Simulation summary

Crystal; Symmetry; Case; Method; Remark; Result
tetragonal Ge3 Ru4 V1; I4/mmm; -; r2SCAN+D3(BJ)-ATM; -; "electronic DOS in a window of about ±0.2 eV centered on the Fermi energy 0.300 states/eV per atom; largest on-site spin moment 1.008 μ_B"
hexagonal O1 Pb3 Zr5; P63/mcm; neutral vacancy on the lead sublattice, 36-atom cell; LAK; -; electronic DOS in a window of about ±0.4 eV centered on the Fermi energy 0.562 states/eV per atom
tetragonal Al5 Co4 Fe1; P4/mmm; neutral vacancy on the iron sublattice, 40-atom cell, from the pure elements; MACE-MPA-0 (machine-learned potential); -; E_form 0.70 eV
tetragonal Sn1 Ti2; I4/mmm; neutral titanium antisite on the tin site, 27-atom cell, Sn-rich; N12; doubtful: it includes the strain energy of another functional's geometry; E_form 1.97 eV
monoclinic Mo1 S8 Ti2 Zr1; C2/m; -; DFT-HSE06; -; theoretical Eg 0.00 eV
monoclinic ordered Ag2Si0.5Ge0.5S3; Cm; -; DFT-PBEsol; -; "directionally averaged hole effective mass (harmonic mean) 0.778 m0; median photon energy of the optical transitions 4.608 eV; formation energy referenced to the Cmc21 phases of Ag2GeS3 and Ag2SiS3 0.034 meV atom⁻¹"
tetragonal CsAgCl2; -; (100)-oriented surface, 5.0 Å film; WC; -; EA 2.94 eV
TaNi9Si2; P4/mmm; neutral Ni vacancy (site 2 of 4), 48-atom cell, from the pure elements; SevenNet-0 (machine-learned potential); -; E_form 0.78 eV
CsInBr3; R-3; (10-10) surface, 9.4 Å film; GAM; doubtful: it includes the strain energy of another functional's geometry; surface energy γ 0.11 J m⁻²
Pd6Al5; Immm; (001) surface, 19.3 Å film; r2SCAN+rVV10+SOC; doubtful: it includes the strain energy of another functional's geometry; surface energy γ 1.63 J m⁻²
SmCoSb2; P4/nmm; -; DFT-HSE06; -; theoretical Eg 0.00 eV
VPO5; -; neutral V vacancy in a sheet, 28-atom cell; DFT (LDA); doubtful; EA 7.96 eV
tetragonal Fe1 Ga1 N2; P-4m2; -; MACE-MPA-0 (machine-learned potential); -; volume 11.5 Å³ per atom
Ba4TeI4; C2/m; (001) surface, 10.3 Å film; DFT-PBEsol; -; theoretical Eg 0.00 eV
tavorite-type HFeSO5; C2/c; neutral vacancy on the oxygen sublattice (site 2 of 3), 32-atom cell; r2SCAN+rVV10; not the ground state; "total spin moment ms of the cell 20 μ_B; largest on-site spin moment 4.106 μ_B"
orthorhombic Cu1 Ge4 Zr2; Cmcm; (001)-oriented surface, 9.4 Å film; SG4; doubtful: it includes the strain energy of another functional's geometry; surface energy γ 1.78 J m⁻²
orthorhombic Co1 P1 Te1; Pca21; (100)-oriented surface, 5.8 Å film; DFT-r2SCAN; -; "average nearest-neighbor distance ⟨dNN⟩ 2.262 Å; film thickness (nucleus to nucleus) 4.451 Å; min. internuclear distance 2.128 Å"
trigonal Se10 Sn4 Ti1; P-3m1; -; optPBE-vdW; -; K0 27 GPa
tetragonal ordered Ba0.5Ca0.5Te2; P4/nbm; -; DFT-PBEsol; -; "C44 21.39 GPa; ν_VRH 0.270; longitudinal sound velocity vl (polycrystalline) 3.356 km/s; shear sound speed (polycrystalline) 1.883 km/s; Debye temperature from elastic constants 193.8 K"
L12 Pt3In; Pm-3m; -; DFT-HSE06; -; electronic DOS in a window of about ±0.4 eV centered on the Fermi energy 0.554 states/eV per atom
SrMnPdAs2; I-4m2; (100) surface, 6.2 Å film; PBEsol+DMFT; -; "highest long-lived on-site d-electron moment in the paramagnetic (PM) phase 3.216 μ_B; maximum instantaneous local moment of a d shell 3.424 μ_B"
tetragonal Ga5 Sc1 Zn1; P4/mmm; neutral gallium interstitial, 28-atom cell, from the pure elements; DFT-HSE06; doubtful: it includes the strain energy of another functional's geometry; E_form 0.94 eV
monoclinic I4 Li1 Sc1; C2/m; substitutional sulfur impurity at the iodine site (next to 1 Li and 2 Sc), 1 in 24; HSE06+D3(BJ); doubtful: a missing or small moment may come from starting with too little spin, or none; theoretical occupied-unoccupied gap 0.000 eV
trigonal Na1 Rh1 S2; P-3m1; (10-10)-oriented surface, 9.3 Å film; DFT-HSE06; -; ionisation energy 5.48 eV
cubic Ag1 Au1 Ga1 Sc1; F-43m; (110)-oriented surface, 9.2 Å film; vdW-DF; -; electronic DOS in a window of about ±0.2 eV centered on the Fermi energy 0.532 states/eV per atom
Hf1 Nb1 Zr3; -; thin (010)-oriented layer, about 14 Å thick (on the ordered crystal's own axes), with Ta for the outermost Zr; HSE03; -; electronic DOS in a window of about ±0.2 eV centered on the Fermi energy 1.056 states/eV per atom
TaNbRu2; P4/mmm; -; optB88-vdW; doubtful: it includes the strain energy of another functional's geometry; formation energy referenced to the P4/mmm phases of TaRu and NbRu 0.840 meV atom⁻¹
PtCu2Al2; P3m1; neutral Al vacancy (8-fold site), 30-atom cell, from the pure elements; r2SCAN+SOC; doubtful: it includes the strain energy of another functional's geometry; E_form 2.14 eV
monoclinic Ac1 La1 Rb2 S4; P2/m; substitutional phosphorus impurity at the sulfur site (next to 2 Ac, 1 La and 3 Rb), 1 in 16; DFT-r2SCAN; -; "theoretical largest energy gap near the Fermi level 1.676 eV; theoretical occupied-unoccupied gap 0.652 eV"
orthorhombic Ge6 Nb2 Ti1; C222; (001)-oriented surface, 20.3 Å film; DFT-HSE06; -; theoretical Eg 0.00 eV
InGa3N2As2; P3m1; -; DFT-r2SCAN; -; "polycrystalline shear modulus in the Voigt-Reuss-Hill approximation 40.01 GPa; VRH Young's modulus 104.7 GPa; C11 138.2 GPa; C12 58.86 GPa; C13 59.30 GPa; C33 196.5 GPa"
Ta4Nb3; R-3m; -; r2SCAN+SOC; -; E_f 0.00 eV atom⁻¹